When a surface Pt atom (bonded to 9 Pt, and to As of the adsorbate; 0.1 Å above the adsorbate-free surface's top heavy atom; one of 2 alike) beside reacted AsH3 (split into As (on Pt) and 3 × H (on Pt)) on bare Pt(111) slab (θ = 0.94 nm⁻²) is calculated with r²SCAN on r²SCAN+rVV10 geometries (remark: other products may be lower), the Bader charge of Pt (ground state) is -0.15 e, the Bader charge of Pt (with the core hole, counting its charge) is -0.08 e and the range of the initial-state Pt 4f7/2 shifts over the like atoms (highest less lowest) is 0.08 eV.